Computed values

## one molecule of HF on a freestanding graphene monolayer missing one six-membered ring, with one hydrogen atom on each of the 6 pore-edge atoms, physically adsorbed
r²SCAN+rVV10 results
shortest distance from the molecule's F to the sheet's H: 2.53 Å
F-H bond length in the molecule: 0.936 Å
largest displacement of an atom of the sheet: 0.41 Å
net spin moment: 0.00 μB